Computed values

Formula & Space group & Theory & Enthalpy of formation [eV/atom] \\
\hline
Pt-Ag compound Pt$_{8}$Ag & P-31m & r2SCAN & 0.02 \\
cesium chromium telluride CsCrTe$_{2}$ & R3m & r²SCAN+rVV10 & -0.80 \\
HgGa2TeSe3 & P1 & r²SCAN+rVV10 & -0.53 \\
Ni-Pd-Sn compound Ni$_{2}$PdSn & Fm-3m & r2SCAN & -0.18 \\